{"compound": "Al1 N1", "system": "gallium substituting for aluminum neighboring a native nitrogen interstitial, charge -3, atom: N with 5 Al at 1.77 to 2.03 Å, part of the defect", "method": "r²SCAN", "ground-state Bader charge of N [e]": -2.39, "Δq_Bader(N) relative to the pristine bulk [e]": 0.02}
{"compound": "β-Si3N4(0001) with 6.0 NH2 and 6.0 NH per nm²", "system": "N atom (in C4H12N2Si; bonded to 2 C and Si; accepting an H bond from N; one of 2 alike) of the adsorbed product of the step N-SiH(NMe2)2* + H → N-Si(NMe2)2* + H2 (earlier: SiH(NMe2)3 binds at N-H and loses NMe2 as HNMe2), coverage 0.67 per nm²", "method": "r²SCAN on r²SCAN+rVV10 geometries", "remark": "the product may have lower forms", "ground-state Bader charge of N [e]": -1.56, "final-state Bader charge of N, including the core-hole charge [e]": -1.35, "screening electrons gained by the adsorbate with the core hole (Bader count, which overstates charge transfer)": 0.15, "range of initial-state N 1s core-level shifts among like atoms (max − min) [eV]": 0.06}